Al8AsP7 in P3m1 | GFN1-xTB (tight binding) | average volume per atom: 21.5 Å3/atom
Ag<sub>2</sub>As<sub>2</sub>S<sub>3</sub>Se<sub>3</sub> in #8 | LDA | average volume per atom: 20.9 Å3/atom